DFT results

Within PBE, Tl2Na3Ag3Se4 [Cm] is found to have a mean distance from the Tl site to its 11 nearest neighbours of 3.588 Å.